First-principles data

At the r2SCAN+U level, the (001) NiSn(SO4)2 surface [C2/m] (top layer a half-occupied layer of Sn, then O) shows an E_surf of 0.20 J/m2.
According to r2SCAN, the (111) Ru2MnAl surface [Fm-3m] (top layer a half-occupied layer of Mn, then Ru) has an E_surf of 3.00 J/m2.
At the r2SCAN level, the (111) Pd3Ga7 surface [Im-3m] (top layer Ga, then Pd3Ga3) shows an E_surf of 0.95 J/m2.
At the r2SCAN level, the (101) RhAu2Zn3 surface [P4/mmm] (top layer Zn, then Au) shows an E_surf of 1.33 J/m2.
According to r2SCAN+rVV10, the (100) CuTe2I surface [P21/c] (top layer I, then Cu) has an E_surf of 0.33 J/m2.
At the r2SCAN+rVV10 level, the (001) surface of TiTe4 [P4/mcc] (ending in half a plane of Te over Ti) shows an E_surf of 0.53 J/m2.
At the r2SCAN level, the (001) Ba3Sc2O7 surface [I4/mmm] (top layer O, then Ba) shows an E_surf of 0.51 J/m2.
At the r2SCAN+rVV10 level, the (100) surface of La2Pd2Bi [P4/mbm] (ending in La over Pd) shows an E_surf of 1.26 J/m2.